DFT results

formula  case  functional  remark  result
Ga–Te pair (neutral atoms, isolated)  zero of energy at infinitely separated atoms, lowest electronic state obtained  scalar-relativistic r2SCAN  not checked against measurements; the basis may hold a barely bound electron too tightly  V(r = 0.4 Å) 4622.0 eV
amorphous In-Ga mixed oxide with a molar In-to-Ga ratio of 1:5  O atom (bonded to 3 Ga; 2.74 Å from the defect) at an O vacancy holding one H (charge -1; as H on metal; the missing O was bonded to 1 In and 2 Ga; nearest metals Ga at 1.9 Å, In at 2.0 Å, Ga at 2.4 Å, Ga at 3.4 Å and Ga at 3.6 Å)  r²SCAN  such values missed their lab check; a learned potential made the glass; metals trap two of the electrons, and in HSE06 such forms are almost never as stable as charge +1  ¹⁷O C_Q 6.41 MHz; asymmetry parameter η of the electric field gradient tensor 0.36
gas-phase reaction TeHEt → Te + C2H6  -  ωB97M-V//PBE0-D3(BJ)  not checked against measurements; the products need a change of spin  single-step barrier height in enthalpy at 298 K 160.6 kJ/mol; ΔG‡ (298 K, 1 bar), one step 161 kJ/mol; ΔG‡ (500 K, 1 bar), one step 162 kJ/mol; ΔG‡ (700 K, 1 bar), one step 163 kJ/mol
gas-phase dissociative electron attachment e⁻ + GeMe3(CH2tBu) → GeMe3⁻ + CH2tBu  -  r2SCAN-D4//ωB97X-D3(BJ)  not checked against measurements  thermochemical threshold at 0 K 1.87 eV
Nb(110) with 4.9 Cl/nm² on the terrace  etch step *NbO + *Cl → NbOCl(g) (the Nb is an adatom, and takes Cl from the terrace), simulation cell with a 1.23 nm² cross-section parallel to the surface  rev-vdW-DF2//r2SCAN+rVV10  not checked against measurements; its electronic state is in doubt  energy of reaction to the adsorbed products, desorption energy not included -0.17 eV
polar orthorhombic (Pca21) HfO2 with Ti on 6.25% of the cation sites  (111) film at +1% biaxial strain, one quasi-random Hf30Ti2O64 cell, uniform polarization reversal through the tetragonal structure  HSE06 on r2SCAN+rVV10 geometries  the tetragonal structure is distorted  theoretical VBM–CBM gap (at the transition state) 4.92 eV
the aqueous conversion of [Zn(C3H3O4)(H2O)5]⁺ (octahedral, singlet, ligand bound by 1 carboxyl O, protonated at carboxyl O) to [Zn(C3H3O4)(H2O)3]⁺ (trigonal bipyramidal, singlet, ligand bound by 2 carboxyl O, protonated at carboxyl O)  balanced by liquid water; ligand, in any protonation state: malonate  ωB97M-V/SMD//B3LYP-D4 with no outer waters  not checked against measurements  ΔG° at 25 °C 6.6 kJ/mol
a-In-Ga-Zn-O (In:Ga:Zn = 4:2:3) containing an F_i defect  total charge -1, fluoride configuration, F bonded 2.09 Å from one In and 2.09 Å from another  r²SCAN  a learned potential made the glass  highest harmonic wavenumber of the defect with the host atoms frozen 495 cm-1; Bader charge on that F atom -0.78 e